Computed values

We ran DFT (r2SCAN) on C$_4$H$_7$I$_2$NS$_2$ (space group Cc) (+0.8% uniaxial strain along [010]) and found that its lowest zone-center optical phonon frequency (negative if imaginary) is 24.18 cm-1, its direction-averaged optical dielectric constant is 3.579 and its mean long-wavelength refractive index is 1.892.